DFT results

Q: What does ωB97M-V/SMD//B3LYP-D4 with no outer waters give for the aqueous half-reaction [GeF2(OH)3]⁻ + 2 H⁺ + 2 e⁻ ⇌ [GeF2(OH)]⁻ + 2 H2O (remark: this method missed its lab check; the method's mean absolute error on like measurements is 0.49 V)?
A: The standard reduction potential vs SHE is -0.14 V.

Q: What does r2SCAN-D4/SMD//B3LYP-D4 with no outer waters give for the aqueous redox couple [WOCl(OH)₃(H₂O)]⁻/[WCl(OH)₄(H₂O)]⁻, written as [WOCl(OH)₃(H₂O)]⁻ + H⁺ + e⁻ ⇌ [WCl(OH)₄(H₂O)]⁻ (remark: the same calculation in ωB97M-V/SMD missed its lab check; the method's mean absolute error on like measurements is 0.26 V)?
A: The standard reduction potential vs SHE is -1.13 V.

Q: What does ωB97M-V/SMD//B3LYP-D4 with 12 explicit outer waters give for the aqueous [WOF(OH)₃]⁻/[WF(OH)₄(H₂O)]⁻ couple (H₂O, one H⁺ and one e⁻ consumed) (remark: the method's mean absolute error on like measurements is 0.19 V)?
A: The standard reduction potential vs SHE is -0.84 V.

Q: What does ωB97M-V/SMD//B3LYP-D4 with 12 explicit outer waters give for the 0/−1 couple of [TiF(OH)₃(H₂O)₂] in water (remark: the method's mean absolute error on like measurements is 0.19 V)?
A: The standard reduction potential vs SHE is -0.63 V.